Simulation summary

RPBE on r²SCAN geometries gives dissolved W in CuAl2 [I4/mcm] (rich limits set by the pure elements or spontaneous vacancies, ignoring other compounds) (remark: the same calculation in r2SCAN missed its lab check) an equilibrium activation energy of diffusion by Al vacancies, from its most stable site (Cu-rich) of 1.96 eV and an equilibrium activation energy of diffusion by Al vacancies, from its most stable site (Al-rich) of 2.39 eV.